DFT results

1. Pd2AgSn (P4/mmm, tetragonal): MACE-MPA-0 (machine-learned potential) (remark: without LO-TO splitting) top optical phonon 172 cm-1